[r2SCAN, quasi-harmonic to first order] ScSbO4 (Cmmm): coefficient of thermal expansion α_a in the a direction at 300 K calculated with r2SCAN = 0.5 ppm/°C, coefficient of thermal expansion α_b in the b direction at 300 K calculated with r2SCAN = 6.2 ppm/°C, α_c (300 K, r²SCAN) = 5.7 ppm/°C